Within DFT-r2SCAN, an N DB with two Si back bonds near the Si3N4/Al0.25Ga0.75N interfaces on the polar faces (4.8 Å into the amorphous Si3N4 from interface 2, the N face, (000-1), of Al0.25Ga0.75N against Si3N4, total charge 0, reaction: N-H + H′2 → N-H′ + HH′) (remark: one path at one site in one model; more than one step, with one saddle converged; HSE06 and r2SCAN have different tops; not checked against measurements) is found to have an energy of the transition state relative to the neutral passivated site alone and H2 in the gas of 2.27 eV.
Within optB88-vdW//rev-vdW-DF2, RhH(PF3)4 adsorbed on CO-precovered Rh(111) with 5.7 CO per nm² (supercell area of 1.57 nm²) (remark: the same calculation in rev-vdW-DF2 missed its lab check on clean surfaces) is found to have an adsorption energy (negative if bound) of -1.36 eV.
Decohesion at a (111) layer of arsenic atoms substituting for silicon in CoSi2 (cobalt disilicide) [Fm-3m] (fluorite prototype, 2.05 As/nm² or 1 per 4 primitive cells in the plane, uncharged cell, cleavage between planes with d = 1.53 Å, Si outermost on both fracture surfaces) was studied in DFT-r2SCAN, where its rigid separation energy (at a rigid opening of 2.2 Å) equals 2.871 J/m² and its rigid separation energy (rigidly separated, far apart) equals 3.022 J/m².
Within rev-vdW-DF2, the band of the O-H stretch of weakly hydrogen-bonded OH bonded to Si (one mode per cell) at the reacting site after the step O-SiMe3* + GaMe3 → O-GaMe2* + SiMe4 (earlier: SiMe3(NMe2) binds at O-H and loses NMe2 as HNMe2) on alpha-cristobalite SiO2 (101) surface carrying 4.9 × 10¹⁴ single silanols/cm² (1.6 nm² surface cell) (remark: not checked against measurements; the product may have lower forms) is found to have an infrared intensity (per cell, field normal to the surface) of 9.0 km/mol.
Y on Ti's site next to interstitial H in anatase TiO2 [I41/amd] (charge 0, C1 but nearly Cs symmetry, local vibrational mode: the highest of 2, mainly a stretch of O-H) was studied in HSE06 at r2SCAN's lattice, where its harmonic wavenumber equals 3701 cm-1.
Within rev-vdW-DF2, the transition state for O diffusion into Cu(111) (5.9 atoms of O per nm² adsorbed (3 per cell), weakest-bound atom between its most favourable site at most 2.15 Å below the surface and its most favourable site 2.15–4.3 Å below, the others remaining on the surface) (remark: the saddle leads to a state with another adatom moved) is found to have a largest displacement of a host atom (in the cell, from all its O atoms together) of 1.24 Å and a strain energy of the host lattice (in the cell, from all its O atoms together) of 2.48 eV.
Within DFT-r2SCAN, an O atom (bonded to 2 In and 1 Ga; 3.89 Å from the defect) at interstitial H (charge -1; as a hydroxyl; nearest metals In at 2.4 Å, Ga at 2.6 Å, In at 2.6 Å, In at 2.7 Å and In at 2.8 Å) in indium gallium oxide (amorphous, 3 In per 1 Ga) (remark: such values missed their lab check; a learned potential made the glass; it may ionize in a larger cell; metals trap two of the electrons, and in HSE06 such forms are almost never as stable as charge +1) is found to have a quadrupole coupling C_Q of ¹⁷O of 3.73 MHz and a field-gradient asymmetry η of 0.54.
Within r2SCAN on HSE06 geometries, the N-Sc pair (N(O)–Sc(Hf)) in HfZrO4 (hafnium zirconate) [Pc] (polar orthorhombic phase, Hf and Zr in alternate (001) planes, charge +1, spin 1/2, on the O site with 2 Hf and 1 Zr at a mean 2.11 Å, about C1 symmetry, nucleus: O with 2 Hf at 2.12 to 2.29 Å and 2 Zr at 2.16 to 2.19 Å, 2.52 Å from the atom with the most spin) (remark: in a test radical the isotropic part was over 25% off the all-electron value) is found to have an isotropic ¹⁷O hyperfine coupling a of -6.53 MHz and an axial ¹⁷O hyperfine coupling b (A∥ = a + 2b) of -3.09 MHz.
Within HSE06 ΔSCF on r2SCAN geometries, a Ga atom (with a share of the trapped electrons; neighbours O at 1.91, 1.92 and 1.95 Å; nearest metal In at 2.67 Å; 1.71 Å from the defect) at an O vacancy with one H 3.5 Å away (charge -1; as H on metal; the missing O was bonded to 1 In and 2 Ga; the metals nearest to the vacant site are In at 1.5 Å, Ga at 1.7 Å, In at 2.6 Å, Ga at 2.9 Å and Ga at 3.2 Å) in amorphous 1:2:1 indium-gallium-zinc oxide (remark: not checked against measurements; a learned potential made the glass; metals trap two of the electrons, and in HSE06 such forms are almost never as stable as charge +1; without the cell's charged background, about 0.2 eV higher per unit of positive charge) is found to have a core-level Ga 2p binding-energy shift (relative to its element's mean in the defect-free film) of -0.79 eV.
The B-Ti pair (B(Mg)–Ti(Mg)) in rock-salt magnesia (charge -1, spin 1, about Cs symmetry, nucleus: O with 1 B at 1.35 Å, 4 Mg at 2.02 to 2.26 Å and 1 Ti at 2.28 Å, 2.28 Å from the atom with the most spin) was studied in PBEsol on HSE06 geometries, where its isotropic ¹⁷O hyperfine coupling a equals -16.3 MHz, its axial ¹⁷O hyperfine coupling b (A∥ = a + 2b) equals 2.44 MHz, its quadrupole coupling eQVzz/h of ¹⁷O equals 0.69 MHz and its net spin on the atom (in its Voronoi cell) equals 0.075 electrons.
Within DFT-r2SCAN, an O atom (bonded to 2 In and 1 Ga; 3.58 Å from the defect) at an O vacancy with one H 4.1 Å away (charge -1; as H on metal; the missing O was bonded to 2 Ga and 1 Zn; the metals nearest to the vacant site are In at 2.0 Å, In at 2.1 Å, In at 2.4 Å, Ga at 2.8 Å and Ga at 3.5 Å) in glassy InGaZnO4 (remark: such values missed their lab check; a learned potential made the glass; it may ionize in a larger cell; metals trap two of the electrons, and in HSE06 such forms are almost never as stable as charge +1) is found to have a quadrupole coupling C_Q of ¹⁷O of 4.32 MHz and a field-gradient asymmetry η of 0.33.
In on Ge's site next to S on Ge's site in diamond-cubic Ge [Fd-3m] (at the measured lattice, charge 0, spin 1/2, about C3v symmetry, nucleus: Ge with 3 Ge at 2.45 Å and 1 S at 2.47 Å, with the most spin, mean of 3 alike) was studied in DFT-HSE06 (remark: the cell is far too small for this state; sensitive to the k-mesh; the isotropic part lacks core polarization), where its principal ⁷³Ge hyperfine value (smallest in size) equals -49.2 MHz, its principal ⁷³Ge hyperfine value (middle in size) equals -49.4 MHz and its principal ⁷³Ge hyperfine value (largest in size) equals -67.0 MHz.
Within CCSD(T)//ωB97X-D3(BJ), gaseous AlMe2(NEt2) (name: (diethylamido)dimethylaluminium) (remark: not checked against measurements) is found to have an adiabatic ionization energy of 7.59 eV.
An N atom (in a molecule with no bond to the surface; bonded to H, N and C; donating an H bond to N) of intact adsorbed benzotriazole on β-Si3N4(0001) with 6.0 NH2 and 6.0 NH per nm² (coverage 0.67 per nm²) was studied in PBEsol ΔSCF on r2SCAN+rVV10 geometries (remark: its lab check passed, but had no case like this), where its core-level N 1s binding energy (from the vacuum level of the adsorbate-free surface, calibrated to one measured line) equals 404.68 eV and its core-level N 1s binding-energy shift (relative to the substrate's own line) equals 4.13 eV.
An ordered monolayer of the carboxylic acid C7H6O2 (R-COOH → RCOO* + ½ H2, R = phenyl) on clean Pd(111) was studied in r2SCAN+rVV10 on rev-vdW-DF2 geometries (remark: not checked against measurements; r2SCAN+rVV10's magnetism here may be an artefact; a small difference, which magnifies errors), where its reaction energy per added molecule (on going from 3.81 to 4.36 per nm², negative if favourable) equals -0.8 eV.
Substitutional As on the N site at a pure-edge threading dislocation (b = a) in GaN (gallium(III) nitride) [P6_3mc] (Burgers vector 1/3⟨11-20⟩, line along [0001], glide plane (1-100), core structure: 8 ring, one defect per 10.4 Å of line) was studied in dielectric-dependent r2SCAN hybrid on r2SCAN geometries (remark: the same calculation in r2SCAN missed its lab check in Si; the clean core has a lower form, which was corrected for; the core shifts or is rebuilt, so it depends on the defects' spacing), where its binding energy to the dislocation (positive if they attract, charge 0) equals 3.44 eV.
A Cl atom (bonded to 3 W of the surface; one of 4 alike) of reacted SnCl4 (split into Sn (on W) and 4 × Cl (on W)) on clean W(110) (surface concentration Γ = 0.88 nm⁻²) was studied in r2SCAN ΔSCF on r2SCAN+rVV10 geometries (remark: its lab check passed, but had no case like this; other products may be lower), where its core-level Cl 2p3/2 binding energy (from the Fermi level, calibrated to one measured line) equals 199.57 eV.
Within r2SCAN on HSE06 geometries, Bi on Si's site in Si2N2O [Cmc21] (charge -2, spin 1/2, about C1 symmetry, nucleus: N with 3 Si at 1.72 to 1.74 Å, 3.18 Å from the atom with the most spin) (remark: this charge is never the stable one) is found to have a quadrupole coupling eQVzz/h of ¹⁴N of -2.24 MHz and a net spin on the atom (in its Voronoi cell) of 0.069 electrons.
Cl on C's site next to P on C's site in 4H-SiC [P63mc] (4H polytype, charge -1, spin 1/2, on the hexagonal site of C and the quasi-cubic site of C, about C1 symmetry, nucleus: C with 4 Si at 1.84 to 1.89 Å, 1.84 Å from the atom with the most spin) was studied in r2SCAN on HSE06 geometries (remark: probably depends on the cell's size), where its net spin on the atom (in its Voronoi cell) equals 0.027 electrons.
the transition state of the gas-phase ligand exchange Co(CH2CHCH2)(CO)3 + Al(C2H5)3 → Co(C2H5)(CO)3 + Al(CH2CHCH2)(C2H5)2 (singlet path, step 1 of 2) was studied in ωB97X-D3(BJ), where its magnitude of the imaginary frequency equals 44 cm-1 and its total Hirshfeld charge on the first reactant's atoms equals 0.19 e.
In2O3 (space group Ia-3) with 6.25% of the In atoms replaced by Bi (1.9×10²¹ cm⁻³) (uncharged dopants in a regular array, each next to 6 oxygen atoms, r2SCAN lattice as before doping, point symmetry -3 at the dopant, SOC ignored) was studied in TASK on r2SCAN geometries (remark: not checked against measurements; another form is close in energy, and other methods may prefer it; the conduction band edge is ill-defined), where its shift on doping of the lowest level into which the conduction band edge splits equals -1.958 eV, its spectral weight of the lowest level into which the conduction band edge splits equals 33 %, its shift on doping of the second-lowest level into which the conduction band edge splits equals 0.634 eV and its spectral weight of the second-lowest level into which the conduction band edge splits equals 64 %.
An O atom (bonded to 3 Ga; 3.63 Å from the defect) at an O vacancy (charge 0; the missing O was bonded to 3 Ga; nearest metals Ga at 1.4 Å, Ga at 1.6 Å, Ga at 2.3 Å, Ga at 3.1 Å and Ga at 3.6 Å) in glassy Ga2O3 was studied in DFT-r2SCAN (remark: such values missed their lab check; a learned potential made the glass), where its quadrupole coupling C_Q of ¹⁷O equals 4.69 MHz and its field-gradient asymmetry η equals 0.60.
Within HSE06 on r2SCAN geometries, an In atom (bonded to 6 O; 3.07 Å from the defect) at an O vacancy holding two H (charge 0; as two H on metals; the missing O was bonded to 3 In; nearest metals In at 1.8 Å, In at 2.3 Å, In at 2.4 Å, In at 3.1 Å and In at 3.3 Å) in indium zinc oxide (amorphous, 5 In per 1 Zn) (remark: such values missed their lab check, which had only other elements; a learned potential made the glass) is found to have a quadrupole coupling C_Q of ¹¹⁵In of -160 MHz.
Within HSE06-D3(BJ)//r2SCAN+rVV10, the reaction Y* + 3 F* + 3 SiI4(g) → Y vacancy + YI3(g) + 3 SiFI3(g) at a top Y atom (originally bonded to 8 F) on YF3(010) (1.66 nm² supercell) (remark: r2SCAN+rVV10 missed its lab check on which materials etch) is found to have an overall reaction energy per atom removed of 4.82 eV.
Within DFT-r2SCAN, a free-standing 0.95 nm diameter [2-1-10] nanowire of Al3Ir [P63/mmc] (20 atoms per repeat, as Al15Ir5, 300 K, current along the wire) (remark: not checked against measurements; another spin state competes) is found to have a ballistic conductance of 4.14 G₀, a ballistic conductance per cross-sectional area of 0.449 ×10¹⁵ S/m², a ratio to the bulk's ballistic conductance per area of 1.91 and a ratio to the bulk's conductivity (at the same constant relaxation time) of 1.26.
Within DFT-HSE06, Nb on Hf's site next to interstitial H in monoclinic HfO2 [P21/c] (charge +1, spin 1/2, about C1 symmetry, nucleus: H with 1 O at 0.98 Å and 1 Nb at 2.33 Å, part of the defect, 2.33 Å from the atom with the most spin) is found to have a principal ¹H hyperfine value (smallest in size) of 10.2 MHz, a principal ¹H hyperfine value (middle in size) of 11.2 MHz and a principal ¹H hyperfine value (largest in size) of 27.2 MHz.
Within DFT-HSE06, the Hf-Ti pair (Hf(Al)–Ti(Al)) in wurtzite aluminium nitride (charge -1, spin 3/2, about C1 symmetry, nucleus: N with 4 Al at 1.87 to 1.92 Å, 3.53 Å from the atom with the most spin) (remark: the ground state is unsure) is found to have an isotropic ¹⁴N hyperfine coupling a of 4.78 MHz, an axial ¹⁴N hyperfine coupling b (A∥ = a + 2b) of 0.47 MHz, a quadrupole coupling eQVzz/h of ¹⁴N of -0.19 MHz, a field-gradient asymmetry η of 0.18, a net spin on the atom (in its Voronoi cell) of 0.042 electrons and a net s spin on the atom (in its PAW sphere) of 0.005 electrons.
Within PBEsol at r2SCAN's lattice, the vacancy-H pair (Vac(O)–H(i)) in ZrSiO4 (zirconium orthosilicate) [I4_1/amd] (charge -3, C1 symmetry, local vibrational mode: the highest of 3, mainly a stretch of Zr-H) is found to have a harmonic wavenumber of 1591 cm-1.
Within PBEsol on r2SCAN geometries, the recoil ejection of Mo from the surface of pristine Mo(100) after an uptake of 5.1 N atoms nm⁻² (Mo kicked along the outward surface normal, bonded to the surface by 9 Mo-Mo and 2 Mo-N bonds, 0.44 Å beneath the topmost atom, 0.79 nm² supercell, T = 0 K) (remark: the same calculation in r2SCAN missed its lab check on differences between elements' cohesive energies) is found to have a frozen-atom removal energy (to take neutral Mo far away with every atom frozen) of 9.21 eV.
Within DFT-PBEsol, randomly located zirconium vacancy defects (V_Zr) in Al3Zr4 [P6/mmm] (11% of Zr sites or 6.2 defects per 100 total sites, initial magnetic moments parallel) (remark: many defects may have changed form on relaxing; relaxed without spin) is found to have a mean size of an atom's magnetic moment of 0.00 μB and a largest size of an atom's magnetic moment of 0.02 μB.
Within HSE06 on r2SCAN+rVV10 geometries, aluminum and vanadium co-doped tetragonal-phase Hf0.5Zr0.5O2 (P42/nmc), at 9.38% and 9.38% of cation sites, respectively (zero stress, one Hf13Zr13Al3V3O64 special quasirandom structure (SQS)) (remark: not checked against measurements; the tetragonal cell is distorted, and is tetragonal only on average) is found to have a highest filled level relative to the polar Pca21 phase's (aligned at the anions) of -0.07 eV and a lowest empty level relative to the polar Pca21 phase's (aligned at the anions) of 0.39 eV.
Within rev-vdW-DF2, the saddle-point configuration for an inward B hop at the Al-terminated Al3Ti(110) surface (boron coverage 1.4 nm⁻², connecting the most favorable sites at most 2.15 Å and 2.15–5 Å beneath the surface) is found to have a vibrational frequency of B in the fixed host (lower of two modes across the path) of 499 cm⁻¹ and a vibrational frequency of B in the fixed host (higher of two modes across the path) of 773 cm⁻¹.